- Sr2O5I [C2], (100) surface, 4.5 Å film: DFT-r2SCAN surface energy per unit area 1.13 J/m^2
- (100)-oriented In2Se5 surface [I4/m], 3.6 Å thick film: BLYP+D3 (remark: doubtful: it includes the strain energy of another functional's geometry) surface energy per unit area 0.55 J/m^2
- (110)-oriented AgCu6 surface [Immm], 6.3 Å thick film: DFT-PBEsol surface energy per unit area 1.47 J/m^2
- (11-20)-oriented InBi surface [P-6m2], 12.0 Å thick film: DFT-HSE06 (remark: doubtful: it includes the strain energy of another functional's geometry) surface energy per unit area 0.39 J/m^2
- (11-20)-oriented Mg2CdZnSe4 surface [P3m1], 6.3 Å thick film: DFT-PBEsol surface energy per unit area 0.41 J/m^2
- (110)-oriented NbP2 surface [C2/m], 6.0 Å thick film: DFT (LDA) (remark: doubtful: it includes the strain energy of another functional's geometry) surface energy per unit area 1.89 J/m^2
- (100)-oriented SrLaGe4 surface [I-4m2], 11.2 Å thick film: PET-OMAD-S (machine-learned potential) surface energy per unit area 0.64 J/m^2
- (110)-oriented TiV2Mo surface [F-43m], 4.3 Å thick film: DFT-r2SCAN surface energy per unit area 2.41 J/m^2
- (101)-oriented TaAl6 surface [I4/mmm], 8.4 Å thick film: DFT-r2SCAN surface energy per unit area 1.48 J/m^2
- RbO2 [C2/c], (010) surface, 6.8 Å film: r2SCAN+D3(BJ) surface energy per unit area 0.32 J/m^2
- (001)-oriented Co8Al surface [I4/mmm], 7.0 Å thick film: PET-OMat-S (machine-learned potential) surface energy per unit area 2.50 J/m^2
- (001)-oriented Pt3Cu4 surface [I4/mmm], 12.1 Å thick film: DFT-r2SCAN surface energy per unit area 1.92 J/m^2